First-principles data

When tetragonal ZrO2 (001) grown on cubic MgS (100) is calculated with r2SCAN+rVV10, the ideal work of separation is 1.75 J/m2, the minimum distance across the interface d_min is 1.98 Å and the interfacial dipole is 0.782 eV.